{"formula": "RuRh2Pd", "sg": "P4/mmm", "xc": "MACE-MPA-0 (machine-learned potential)", "atomic volume [Å3/atom]": 14.4}
{"formula": "tetragonal intermetallic Ba4Sr8MgIn3", "sg": "I4mm, no. 107", "xc": "DFT (PBEsol)", "atomic volume [Å3/atom]": 44.4}
{"formula": "Hf2As", "sg": "I4/mmm", "xc": "DFT (PBEsol)", "atomic volume [Å3/atom]": 18.7}
{"formula": "Au6CuAl2", "sg": "Fmmm", "xc": "PET-OMat-S (machine-learned potential)", "atomic volume [Å3/atom]": 16.5}